4H-SiC (P63mc), Cd-on-Si substitution, 4H polytype, charge +1, spin 3/2, on the hexagonal site of Si, about C3v symmetry by DD-PBE0 on HSE06 geometries -> integrated spin density summed over all C sites 2.62 electrons, integrated spin density summed over all Cd sites 0.23 electrons, integrated spin density summed over all Si sites 0.16 electrons
monoclinic ZrO2 (P21/c), C on O's site next to Ti on Zr's site, charge -1, spin 1/2, on the O site with 4 Zr at a mean 2.21 Å, about C1 symmetry by HSE06 (remark: this charge is never the stable one) -> integrated spin density summed over all C sites 0.71 electrons, integrated spin density summed over all O sites 0.20 electrons, integrated spin density summed over all Ti sites -0.03 electrons, integrated spin density summed over all Zr sites 0.13 electrons
monoclinic HfO2, pair made of a Mg-on-Hf substitution and a C-on-O substitution, charge +1, spin 1/2, on the O site with 3 Hf at a mean 2.08 Å, about C1 symmetry by DD-PBE0 on HSE06 geometries -> integrated spin density summed over all C sites 0.59 electrons, integrated spin density summed over all Hf sites 0.06 electrons, integrated spin density summed over all Mg sites 0.05 electrons, integrated spin density summed over all O sites 0.29 electrons
ordered Hf0.5Zr0.5O2 (Pc), pair made of a Ti-on-Hf substitution and a C-on-O substitution, polar orthorhombic phase, Hf and Zr in alternate (001) planes, charge -1, spin 1/2, on the O site with 2 Hf and 1 Zr at a mean 2.11 Å, about C1 symmetry by DD-PBE0 on HSE06 geometries (remark: this charge is never the stable one) -> integrated spin density summed over all C sites 0.67 electrons, integrated spin density summed over all Hf sites 0.01 electrons, integrated spin density summed over all O sites 0.21 electrons, integrated spin density summed over all Ti sites 0.10 electrons, integrated spin density summed over all Zr sites 0.02 electrons